{"compound": "Tb2Si2O7", "space_group": "P-1", "system": "(001) surface, ending in O over O, O and Si, from the bulk band edges", "method": "HSE", "remark": "4f levels left out", "electron affinity [eV]": 1.63}
{"compound": "O4 V1 W1", "space_group": "I4_1md", "system": "(110)-oriented surface, terminated by 2 O, with VW beneath, from the bulk band edges", "method": "r2SCAN+U", "electron affinity [eV]": 5.02}
{"compound": "Cd1 Ga1 Sb1 Se1", "space_group": "R3m", "system": "(11-20)-oriented surface, Cd1 Ga1 Sb1 Se1-terminated, with Cd1 Ga1 Sb1 Se1 beneath, from the bulk band edges", "method": "HSE", "electron affinity [eV]": 4.18}
{"compound": "Ca7 N9 Nb1 Si2", "space_group": "P2_1/m", "system": "(010)-oriented surface, terminated by half a plane of Ca, with Ca, half a plane of Ca and 2 N beneath, from the bulk band edges", "method": "r²SCAN", "remark": "The ionisation energy lies outside the usual range, so it may be wrong", "electron affinity [eV]": -0.80}
{"compound": "warwickite-type MgGaO(BO3)", "system": "(210)-oriented surface, terminated by 4 O, with B beneath, from the bulk band edges", "method": "HSE", "electron affinity [eV]": 2.21}
{"compound": "Cr2 Mo1 O9 Sr3", "space_group": "P-3m1", "system": "(10-11)-oriented surface, CrO2-terminated, with SrO and MoO2 beneath, from the bulk band edges", "method": "r2SCAN+U", "electron affinity [eV]": 3.47}
{"compound": "Er1 H3 O3", "space_group": "P6_3/m", "system": "(10-11)-oriented surface, terminated by half a plane of H, with O, half a plane of H and O beneath, from the bulk band edges", "method": "r²SCAN", "remark": "4f levels left out", "electron affinity [eV]": 0.89}
{"compound": "Hf1 O4 Sn1", "space_group": "Cmmm", "system": "(110)-oriented surface, O-terminated, with Sn beneath, from the bulk band edges", "method": "r²SCAN", "electron affinity [eV]": 5.36}
{"compound": "Fe2 Na4 O5", "space_group": "P2_1/c", "system": "(10-2)-oriented surface, O-terminated, with Na beneath, from the bulk band edges", "method": "HSE", "electron affinity [eV]": 1.86}
{"compound": "CsSb2F7", "space_group": "C2/c", "system": "(100) surface, ending in half a plane of Cs over F, from the bulk band edges", "method": "HSE", "electron affinity [eV]": 0.05}
{"compound": "Al4 As1 Sb3", "space_group": "P-43m", "system": "(210)-oriented surface, terminated by half a plane of SbAs, with Al beneath, from the bulk band edges", "method": "HSE", "electron affinity [eV]": 4.07}
{"compound": "Mg1 O6 Sr2 Te1", "space_group": "C2/m", "system": "(001)-oriented surface, terminated by half a plane of Mg, with O beneath, from the bulk band edges", "method": "HSE", "electron affinity [eV]": 0.76}
{"compound": "Ba1 H2 O4 Sn2", "space_group": "P2_1/m", "system": "(10-1)-oriented surface, terminated by H (out of OH), with O (out of OH) and H beneath, from the bulk band edges", "method": "r2SCAN+rVV10", "electron affinity [eV]": 2.05}
{"compound": "Ba3 Bi1 O6 Sr1", "space_group": "R-3", "system": "(10-11)-oriented surface, terminated by half a plane of Bi, with O and BaO beneath, from the bulk band edges", "method": "r²SCAN", "electron affinity [eV]": 2.16}
{"compound": "As2 Ca1 O6", "space_group": "P-31m", "system": "(0001)-oriented surface, terminated by half a plane of Ca, with 3 O beneath, from the bulk band edges", "method": "r²SCAN", "electron affinity [eV]": 0.42}
{"compound": "Hg1 Te2 Zn1", "space_group": "I-42d", "system": "(102)-oriented surface, Te-terminated, with Hg2Zn2Te2 beneath, from the bulk band edges", "method": "r2SCAN+rVV10", "electron affinity [eV]": 4.62}
{"compound": "Cu2 S1 Se2 Si1", "space_group": "Cmc2_1", "system": "(100)-oriented surface, Se-terminated, with Cu beneath, from the bulk band edges", "method": "r²SCAN", "electron affinity [eV]": 3.76}
{"compound": "BaPdTe", "space_group": "P63/mmc", "system": "(10-11) surface, ending in half a plane of Ba over Pd, from the bulk band edges", "method": "r2SCAN+rVV10", "electron affinity [eV]": 2.03}
{"compound": "Li3 O4 Ta1", "space_group": "P2/c", "system": "(11-1)-oriented surface, Li2O-terminated, with LiO, 2 O, LiTa, 2 O, Ta and LiO beneath, from the bulk band edges", "method": "HSE", "electron affinity [eV]": 1.06}
{"compound": "Ga1 Ir1 S1", "space_group": "Pmn2_1", "system": "(011)-oriented surface, terminated by half a plane of S, with Ga beneath, from the bulk band edges", "method": "r²SCAN", "electron affinity [eV]": 4.37}
{"compound": "Se2 Te1", "space_group": "R-3m", "system": "(10-17)-oriented surface, Se-terminated, with Te beneath, from the bulk band edges", "method": "r2SCAN+rVV10", "electron affinity [eV]": 5.04}
{"compound": "olivine-type Na2ZnCl4", "system": "(010)-oriented surface, terminated by half a plane of Na, with Cl beneath, from the bulk band edges", "method": "HSE", "electron affinity [eV]": 2.02}
{"compound": "Cr1 Cu1 O2", "space_group": "P6_3/mmc", "system": "(11-20)-oriented surface, Cr1 Cu1 O2-terminated, with Cr1 Cu1 O2 beneath, from the bulk band edges", "method": "r2SCAN+U", "electron affinity [eV]": 2.48}
{"compound": "Bi1 Cu1 Pt1 S3", "space_group": "P2_12_12_1", "system": "(010)-oriented surface, Bi1 Cu1 Pt1 S3-terminated, with Bi1 Cu1 Pt1 S3 beneath, from the bulk band edges", "method": "HSE", "electron affinity [eV]": 4.40}